Simulation summary

formula	system	functional	remark	core-level Cd 3d binding-energy shift (relative to the perfect crystal) [eV]	initial-state part of the Cd 3d shift (relative to the perfect crystal) [eV]	final-state (screening) part of the Cd 3d shift (relative to the perfect crystal) [eV]
CdTe	indium–phosphorus defect pair (In_Cd–P_Te), charge 0, atom: Cd with 1 P at 2.55 Å and 3 Te at 2.88 to 2.89 Å, 2.6 Å from the defect	r2SCAN ΔSCF	such values missed their lab check, which had only other elements	-0.21	-0.18	-0.03